Within DFT (PBE), PrInTe2 (R-3m) is found to have a volume of 36.6 Å³/atom.